At the PBE level, Pd3Cu in Cmmm (+1.6% biaxial strain in the (001) plane, other dimensions held) shows an electronic DOS in a window of about ±0.2 eV centered on the Fermi energy of 1.193 states/eV per atom, a Fermi-surface average of v_F of 3.108 10⁵ m/s and a half-trace of the in-plane stress tensor (compression negative) of 5.328 GPa.
According to PBEsol, TiPdNi2Ge4 in Pm has an electronic DOS in a window of about ±0.2 eV centered on the Fermi energy of 0.645 states/eV per atom.
According to PBEsol, MgAgZnSb in #216 has an electronic DOS in a window of about ±0.2 eV centered on the Fermi energy of 0.338 states/eV per atom and a Fermi-surface average of v_F of 9.143 10⁵ m/s.
According to PBE, AuCuSn2 in P-3m1 (-4.5% uniaxial strain along [1-100], other dimensions held) has an electronic DOS in a window of about ±0.2 eV centered on the Fermi energy of 0.336 states/eV per atom, a Fermi-surface average of v_F of 11.11 10⁵ m/s and a uniaxial normal stress (compression negative) of -5.383 GPa.
At the PBEsol level, CrSi2 in #225 shows an electronic DOS in a window of about ±0.2 eV centered on the Fermi energy of 0.877 states/eV per atom, a Fermi-surface average of v_F of 3.963 10⁵ m/s, a near-E_F spin polarization of -13.62 %, a maximum local spin moment of 1.986 Bohr magnetons and a relative total energy (P6222 phase taken as zero) of 614.8 meV atom⁻¹.
At the PBE+D3(BJ) level, SnCuO2 in #99 (4 GPa) shows an electronic DOS in a window of about ±0.2 eV centered on the Fermi energy of 0.495 states/eV per atom and a Fermi-surface average of v_F of 3.281 10⁵ m/s.
At the PBEsol level, A15 V3Ge in Pm-3n shows an electronic DOS in a window of about ±0.2 eV centered on the Fermi energy of 1.468 states/eV per atom.
According to SCAN, ScVPSb in #186 (remark: doubtful) has an electronic DOS in a window of about ±0.2 eV centered on the Fermi energy of 0.291 states/eV per atom.
At the r2SCAN+D3(BJ)-ATM level, Pd7Ga3 in #12 (-3% (001) biaxial strain, out-of-plane dimension fixed) (remark: doubtful: the average over energy may be far from the value at the Fermi level itself, and can even change the other way) shows an electronic DOS in a window of about ±0.2 eV centered on the Fermi energy of 0.258 states/eV per atom.
At the r2SCAN+rVV10 level, WPtS4 in P2/m (at 1 GPa) shows an electronic DOS in a window of about ±0.2 eV centered on the Fermi energy of 0.427 states/eV per atom.
According to GFN1-xTB (tight binding), SnSi4C2Ge3 in Cm (+2% uniaxial strain along [001], other dimensions held) has an electronic DOS in a window of about ±0.2 eV centered on the Fermi energy of 0.163 states/eV per atom, an energy relative to the unstrained structure of 4.647 meV atom⁻¹ and a uniaxial normal stress (compression negative) of 4.118 GPa.
According to PBE, PdIr3Si2 in #164 (3 GPa) has an electronic DOS in a window of about ±0.2 eV centered on the Fermi energy of 0.611 states/eV per atom.
According to PBE, TlCu4Se3 in #123 has an electronic DOS in a window of about ±0.2 eV centered on the Fermi energy of 0.388 states/eV per atom.
At the PBE+SOC level, Ni2PI in #8 shows an electronic DOS in a window of about ±0.2 eV centered on the Fermi energy of 0.664 states/eV per atom.
At the LDA level, Ba2PbSnO6 in P4/mmm (remark: doubtful) shows an electronic DOS in a window of about ±0.2 eV centered on the Fermi energy of 0.060 states/eV per atom.
According to LDA, TiTa2Nb2Ru5 in P4/mmm (+3% biaxial strain in the (001) plane) has an electronic DOS in a window of about ±0.2 eV centered on the Fermi energy of 1.278 states/eV per atom.
At the PBE+D3(BJ) level, TiMoSe4 in #187 ([0001] axis strained uniaxially by +1.5%) shows an electronic DOS in a window of about ±0.2 eV centered on the Fermi energy of 0.219 states/eV per atom, an energy relative to the unstrained structure of 0.650 meV atom⁻¹ and a uniaxial normal stress (compression negative) of 0.717 GPa.
According to PBEsol, antifluorite Mg2Pb (remark: doubtful: the k-mesh, or the interpolation on it, may be too coarse) has an electronic DOS in a window of about ±0.2 eV centered on the Fermi energy of 0.106 states/eV per atom.
At the optB88-vdW level, Ti3Mo3Al4 in Amm2 (+1.12% shear strain between [001] and [100]) shows an electronic DOS in a window of about ±0.2 eV centered on the Fermi energy of 0.463 states/eV per atom, an energy relative to the unstrained structure of 0.694 meV atom⁻¹ and a τ of 1.265 GPa.
According to PBE, NiCuZn2 in Pmmm has an electronic DOS in a window of about ±0.2 eV centered on the Fermi energy of 0.411 states/eV per atom, a Fermi-surface average of v_F of 6.561 10⁵ m/s, a Voigt–Reuss–Hill shear modulus of 41.55 GPa, a VRH Young's modulus of 112.6 GPa, a ν_H of 0.355 and a longitudinal wave speed c_L in a polycrystal of 4.700 km s⁻¹.
At the revPBE level, FeCo2NiB4 in #6 ((100)-plane biaxial strain: -1.5%) shows an electronic DOS in a window of about ±0.2 eV centered on the Fermi energy of 0.297 states/eV per atom, a near-E_F spin polarization of -22.79 % and a maximum local spin moment of 0.532 Bohr magnetons.
At the revTPSS level, NbV2In in #40 ((001)-plane biaxial strain: -0.75%) shows an electronic DOS in a window of about ±0.2 eV centered on the Fermi energy of 1.199 states/eV per atom.
At the LDA level, YPtZn in #107 (applied [001]–[100] shear of +1.5%) shows an electronic DOS in a window of about ±0.2 eV centered on the Fermi energy of 0.454 states/eV per atom and a Fermi-surface average of v_F of 5.233 10⁵ m/s.
According to PBE, CdI2-type GeSe2 (in the SnSe2 lattice) (remark: doubtful) has an electronic DOS in a window of about ±0.2 eV centered on the Fermi energy of 0.294 states/eV per atom.